Calculated properties

Sc at the Σ7 (321)[-111] symmetric tilt grain boundary in bcc Mo, substituting for Mo, 2.69 solute atoms per nm² by r²SCAN (remark: the solute changed the boundary's structure) => shortest Sc–Mo interatomic distance 2.73 Å, Bader charge on the scandium solute 1.43 e, extra boundary-normal displacement of the grains compared with the clean boundary (positive = expansion) 0.05 Å